First-principles data

MnFeSb (P4/nmm) by PET-OMat-S (machine-learned potential) => elastic constant C44 23.33 GPa, highest zone-centre vibration of the computed cell 252.1 cm⁻¹
tetragonal In4PSb3 (P-4m2, No. 115), on the lattice of In4AsSb3 by PBEsol => elastic constant C44 28.39 GPa, Poisson's ratio (Hill average) 0.274, longitudinal speed of sound in a polycrystal 3.631 km/s, transverse speed of sound in a polycrystal 2.026 km/s, elastic Debye temperature 209.4 K